DFT results

[r2SCAN] tetragonal RhAuIn4 (P4/mmm, #123): density of states within about 0.4 eV of the Fermi level = 0.408 states/eV per atom
[r2SCAN] tetragonal HfTiCo2Pd2In2 (P4/nmm, #129), 2/2 superlattice: net magnetic moment = 0.27 μB per atom
[rSCAN] triclinic In2H2SeS (P-1, #2), 2/2 superlattice: calculated band gap = 1.83 eV
[PET-OMAD-S+D3(BJ) (machine-learned potential)] Sb2S2Te, two-dimensional (2D) nanosheet: formation energy = -0.12 eV per atom
[rSCAN] tetragonal IrSnPb (P4/mmm, #123), 2/2 superlattice: volume = 22.9 Å³ per atom
[PBEsol] CoNiSn (Cmcm): density = 9.802 g/cm³, mean distance to the nearest neighbour = 2.489 Å, lattice constant a = 4.231 Å, lattice constant b = 7.319 Å, lattice constant c = 5.172 Å, mean distance from Sn to its 10 nearest neighbours = 2.631 Å
[HSE06] orthorhombic CaMnO2 (Pmmn, #59), 4/4 superlattice (remark: not the ground state): calculated band gap = 2.50 eV
[HSE12s] Ni2Ga2Al (P-3m1): density of states within about 0.4 eV of the Fermi level = 0.221 states/eV per atom
[vdW-DF3-opt1] hexagonal Ag2B (P63/mmc, #194): calculated band gap = 0.00 eV
[HSE06] t-zirconium(IV) oxide: mean electron effective mass = 0.79 electron masses
[PBEsol] orthorhombic NiRuAl3 (Cmme, #67), 2/2 superlattice: formation energy = -0.60 eV per atom
[r2SCAN] ZrVCN (Pmma): volume = 10.8 Å³ per atom
[r2SCAN] HfZrNi2Au2Al2 (P3m1), 3 + 3 superlattice: density of states within about 0.4 eV of the Fermi level = 0.432 states/eV per atom
[RPA@r2SCAN] InS (Fm-3m): formation energy = -0.57 eV per atom [experimental value: InS (Pnnm): formation enthalpy = -138.1 kJ/mol, or -0.7157 eV/atom (298.15 K)]
[HSE06] monoclinic SrY2Se2S2 (P2/m, #10), 1/1 superlattice: formation energy = -2.26 eV per atom
[SevenNet-0 (machine-learned potential)] tetragonal Ga2Se2S (I41md, #109): formation energy = -0.60 eV per atom